Calculated properties

transition-state theory on HSE06-D3(BJ)//r²SCAN+rVV10 with a ωB97M-V cluster correction run on F/Si(100)-(2×1) with F-Si-Si-F dimers, etch step (*Ge)(*Si)SiF2 + HF(g) → (*Ge)SiF3 + *SiH (HF breaking the Si-Si back bond; once the site has reacted with 1 F2; Ge in place of one of the site's Si neighbours), simulation box with 1.18 nm² in-plane area (remark: r2SCAN+rVV10 missed its lab check on barriers) finished: log10 of the rate of crossing the barrier in s⁻¹ (from the gas at 1 Torr, per free site, 25 °C) = -18.4, log10 of the rate of crossing the barrier in s⁻¹ (from the gas at 1 Torr, per free site, 250 °C) = -9.3, log10 of the rate of crossing the barrier in s⁻¹ (from the gas at 1 Torr, per free site, 600 °C) = -4.4, log10 of the rate constant of crossing the barrier in s⁻¹ (from the adsorbed state, 25 °C) = -13.0, log10 of the rate constant of crossing the barrier in s⁻¹ (from the adsorbed state, 250 °C) = -2.1, log10 of the rate constant of crossing the barrier in s⁻¹ (from the adsorbed state, 600 °C) = 3.7
transition-state theory on HSE06-D3(BJ)//r²SCAN+rVV10 run on strained Si₀.₅Ge₀.₅(001)-(2×1):H, lattice-matched in plane to Si (strain −2.0%), reaction SiH4(g) + H* → SiH3* + H2(g) (exchange with a surface group; the molecule's Si atom gives one of its own H atoms to the leaving group, and takes the surface's) at a surface Si atom, slab model with a 2.36 nm² lateral cell (remark: not checked against measurements; one random arrangement of the alloy) finished: log10 of the rate of crossing the barrier in s⁻¹ (from the gas at 1 Torr, per free site, 400 °C) = -10.6, log10 of the rate of crossing the barrier in s⁻¹ (from the gas at 1 Torr, per free site, 600 °C) = -6.8, log10 of the rate of crossing the barrier in s⁻¹ (from the gas at 1 Torr, per free site, 800 °C) = -4.4, log10 of the rate of crossing the barrier in s⁻¹ (from the gas at 1 Torr, per free site, 1000 °C) = -2.7, log10 of the rate constant of crossing the barrier in s⁻¹ (from the adsorbed state, 400 °C) = -4.0, log10 of the rate constant of crossing the barrier in s⁻¹ (from the adsorbed state, 600 °C) = 0.1
transition-state theory on HSE06-D3(BJ)//r²SCAN+rVV10 with a CCSD(T) cluster correction run on (101) surface of α-cristobalite SiO₂ with a single-silanol density of 4.9 nm⁻², etch step (*O)SiF3 + CF2(g) → SiF3-CF2-*O (CF2 inserting into the Si-O back bond; once the site has reacted with 2 HF), simulation box with 1.63 nm² in-plane area (remark: r2SCAN+rVV10 missed its lab check on barriers) finished: log10 of the rate of crossing the barrier in s⁻¹ (from the gas at 1 Torr, per free site, 25 °C) = -16.1, log10 of the rate of crossing the barrier in s⁻¹ (from the gas at 1 Torr, per free site, 250 °C) = -9.2, log10 of the rate of crossing the barrier in s⁻¹ (from the gas at 1 Torr, per free site, 600 °C) = -5.4, log10 of the rate constant of crossing the barrier in s⁻¹ (from the adsorbed state, 25 °C) = -9.5, log10 of the rate constant of crossing the barrier in s⁻¹ (from the adsorbed state, 250 °C) = -0.8, log10 of the rate constant of crossing the barrier in s⁻¹ (from the adsorbed state, 600 °C) = 3.9
transition-state theory on r²SCAN+rVV10 run on otherwise H-covered GaN(0001), strained by +1.5% in its plane, reaction NH3(g) + CH3* → NH2* + CH4(g) (exchange with a surface group; the molecule's H atom bonds to the surface group's C atom, and the rest of the molecule stays on the surface) at a surface Ga atom, H on three top atoms in four, a neighbouring Ga bears H, 1.08 nm² cell (remark: not checked against measurements) finished: log10 of the rate of crossing the barrier in s⁻¹ (from the gas at 1 Torr, per free site, 700 °C) = 4.3, log10 of the rate of crossing the barrier in s⁻¹ (from the gas at 1 Torr, per free site, 900 °C) = 3.9, log10 of the rate of crossing the barrier in s⁻¹ (from the gas at 1 Torr, per free site, 1100 °C) = 3.7, log10 of the rate constant of crossing the barrier in s⁻¹ (from the adsorbed state, 700 °C) = 6.0, log10 of the rate constant of crossing the barrier in s⁻¹ (from the adsorbed state, 900 °C) = 7.2, log10 of the rate constant of crossing the barrier in s⁻¹ (from the adsorbed state, 1100 °C) = 8.1
transition-state theory on rev-vdW-DF2//r²SCAN+rVV10 run on Cl-covered Ge(110), reaction SiCl2(g) + Cl* → SiCl3* (insertion in a surface bond) at a surface Ge atom, 1.36 nm² cell (remark: not checked against measurements; includes the strain of a crowded layer) finished: log10 of the rate of crossing the barrier in s⁻¹ (from the gas at 1 Torr, per free site, 300 °C) = 0.4, log10 of the rate of crossing the barrier in s⁻¹ (from the gas at 1 Torr, per free site, 400 °C) = 0.6, log10 of the rate of crossing the barrier in s⁻¹ (from the gas at 1 Torr, per free site, 500 °C) = 0.7, log10 of the rate constant of crossing the barrier in s⁻¹ (from the adsorbed state, 300 °C) = 7.5, log10 of the rate constant of crossing the barrier in s⁻¹ (from the adsorbed state, 400 °C) = 8.1, log10 of the rate constant of crossing the barrier in s⁻¹ (from the adsorbed state, 500 °C) = 8.5
transition-state theory on HSE06-D3(BJ)//r²SCAN+rVV10 run on (0001) surface of β-Si₃N₄ terminated by NH₂ (6.0 nm⁻²) and NH (6.0 nm⁻²), etch step (*N)2(*NH)SiCl + HF(g) → (*N)2(*NH)SiF + HCl(g) (HF replacing Cl), simulation box with 1.50 nm² in-plane area (remark: r2SCAN+rVV10 missed its lab check on barriers) finished: log10 of the rate of crossing the barrier in s⁻¹ (from the gas at 1 Torr, per free site, 25 °C) = -15.4, log10 of the rate of crossing the barrier in s⁻¹ (from the gas at 1 Torr, per free site, 250 °C) = -7.3, log10 of the rate of crossing the barrier in s⁻¹ (from the gas at 1 Torr, per free site, 600 °C) = -3.0, log10 of the rate constant of crossing the barrier in s⁻¹ (from the adsorbed state, 25 °C) = -13.1, log10 of the rate constant of crossing the barrier in s⁻¹ (from the adsorbed state, 250 °C) = -2.0, log10 of the rate constant of crossing the barrier in s⁻¹ (from the adsorbed state, 600 °C) = 3.9
transition-state theory on HSE06-D3(BJ)//r²SCAN+rVV10 run on fluorinated monoclinic HfO₂(1̄11) surface at a F coverage of 18.3 nm⁻², ligand transfer F* + SiHCl(CH3)2 → Cl* + SiHF(CH3)2, which hands Cl to a top Hf atom (originally bonded to 5 F and 3 O), periodic surface cell, 1.31 nm² in area (remark: r2SCAN+rVV10 missed its lab check on barriers; a lower path may exist; the starting site has a lower form; the surface is metastable, as it has a lower form) finished: log10 of the rate of crossing the barrier in s⁻¹ (from the gas at 1 Torr, per free site, 150 °C) = -11.8, log10 of the rate of crossing the barrier in s⁻¹ (from the gas at 1 Torr, per free site, 250 °C) = -9.5, log10 of the rate of crossing the barrier in s⁻¹ (from the gas at 1 Torr, per free site, 350 °C) = -7.9, log10 of the rate constant of crossing the barrier in s⁻¹ (from the adsorbed state, 150 °C) = -8.2, log10 of the rate constant of crossing the barrier in s⁻¹ (from the adsorbed state, 250 °C) = -4.2, log10 of the rate constant of crossing the barrier in s⁻¹ (from the adsorbed state, 350 °C) = -1.5
transition-state theory on rev-vdW-DF2//r²SCAN+rVV10 run on AlF₃ in the amorphous phase, ligand transfer F* + SiHCl(CH3)2 → Cl* + SiHF(CH3)2, which hands Cl to a top Al atom (originally bonded to 5 F), periodic surface cell, 1.39 nm² in area (remark: r2SCAN+rVV10 missed its lab check on barriers; a higher saddle may lie on the way; one site of one small amorphous model; the barrier may be largely the molecule's release from another site) finished: log10 of the rate of crossing the barrier in s⁻¹ (from the gas at 1 Torr, per free site, 150 °C) = -3.9, log10 of the rate of crossing the barrier in s⁻¹ (from the gas at 1 Torr, per free site, 250 °C) = -3.1, log10 of the rate of crossing the barrier in s⁻¹ (from the gas at 1 Torr, per free site, 350 °C) = -2.5, log10 of the rate constant of crossing the barrier in s⁻¹ (from the adsorbed state, 150 °C) = -2.7, log10 of the rate constant of crossing the barrier in s⁻¹ (from the adsorbed state, 250 °C) = 0.1, log10 of the rate constant of crossing the barrier in s⁻¹ (from the adsorbed state, 350 °C) = 2.1
transition-state theory on r²SCAN+rVV10 run on clean Si(001)-(2×1) with a single subsurface Sb dopant atom just under the site, reaction Si2H6(g) → Si2H5* + H* (dissociative adsorption) at the two atoms of one dimer (bare Si and bare Si), slab model with a 2.36 nm² lateral cell (remark: this method missed its lab check on barriers; its electronic state is in doubt) finished: log10 of the rate of crossing the barrier in s⁻¹ (from the gas at 1 Torr, per free site, 400 °C) = 3.0, log10 of the rate of crossing the barrier in s⁻¹ (from the gas at 1 Torr, per free site, 600 °C) = 2.7, log10 of the rate of crossing the barrier in s⁻¹ (from the gas at 1 Torr, per free site, 800 °C) = 2.6, log10 of the rate of crossing the barrier in s⁻¹ (from the gas at 1 Torr, per free site, 1000 °C) = 2.5, log10 of the rate constant of crossing the barrier in s⁻¹ (from the adsorbed state, 400 °C) = 9.8, log10 of the rate constant of crossing the barrier in s⁻¹ (from the adsorbed state, 600 °C) = 10.3
transition-state theory on HSE06-D3(BJ)//r²SCAN+rVV10 run on otherwise H-covered 4H-SiC(000-1) with bilayer steps, reaction C2H2(g) → C2H2* (addition to dangling bonds; one C atom bonds to the bare site) at a bare Si atom at a step's edge, a neighbouring Si bears H, 2.62 nm² cell (remark: r2SCAN+rVV10 missed its lab check on barriers; a lower path may exist) finished: log10 of the rate of crossing the barrier in s⁻¹ (from the gas at 1 Torr, per free site, 1100 °C) = 4.5, log10 of the rate of crossing the barrier in s⁻¹ (from the gas at 1 Torr, per free site, 1350 °C) = 4.5, log10 of the rate of crossing the barrier in s⁻¹ (from the gas at 1 Torr, per free site, 1600 °C) = 4.5